Simulation summary

Task: estimate the r²SCAN result for a neutral H interstitial in Ca2Mg5Y in I4/mmm (32-atom cell).
Answer: density of states N(E) averaged over approximately E_F ± 0.4 eV 0.608 states/eV per atom

Q: What does r²SCAN give for neutral antisite Si on the Ta sublattice (site 2 of 2) in trigonal Ta2TiSi3C6 in P3m1 (36 atoms per supercell)?
A: The density of states N(E) averaged over approximately E_F ± 0.4 eV is 0.231 states/eV per atom.